First-principles data

| compound | space group | functional | result |
|---|---|---|---|
| Na2K2F5 | C2/m | DFT-r2SCAN | E_form -2.58 eV atom⁻¹ |
| La4RuSeS2 | P2/m | r²SCAN+rVV10 | bare intraband plasma frequency ħω_p 2.69 eV; smallest principal value of unscreened ħω_p 2.17 eV; lowest plasmon energy 11.40 eV; absorptance averaged over the solar spectrum in the opaque limit 63 %; luminous transmittance of a 10 nm thick film 42 %; spectral width of the hyperbolic regime 0.00 eV |
| Fe4Ti2HfAs4 | Pm | DFT-r2SCAN | total DOS at the Fermi energy calculated with SOC 0.40 per eV per atom |
| BaTeO3 | Pnma | DFT-r2SCAN | average Bader volume per Ba atom 25.7 Å^3; average Bader volume per Te atom 20.9 Å^3; average Bader volume per O atom 17.7 Å^3 |